YMnScGaO6 in P31m | r²SCAN | theoretical density: 5.09 g/cc | formation energy ΔE_cp relative to the most competing phases: 31 meV atom⁻¹ | cohesive energy per atom: 6.12 eV per atom
CuMnO2 in C2/c | r2SCAN+U | total magnetic moment per atom: 0.00 μB per atom
Zr3NbFe8 in P-4m2, (110) surface | r2SCAN+rVV10 | surface energy: 2.82 J m-2
CoTa2S6 in P-1 | r2SCAN+rVV10 | formation energy: -0.92 eV per atom